Computed values

| formula | symmetry | system | theory | electronic density of states near the Fermi level (within about 0.2 eV) [states/eV per atom] | ⟨v$_F$⟩ [10⁵ m/s] | ΔE vs. the undeformed cell [meV/atom] | shear stress τ [GPa] |
|---|---|---|---|---|---|---|---|
| tetragonal Sn$_2$InAg | P4/mmm, No. 123 | shear strain of +2.25% between the [100] and [001] directions | PBEsol | 0.388 | 9.518 | -0.164 | 0.018 |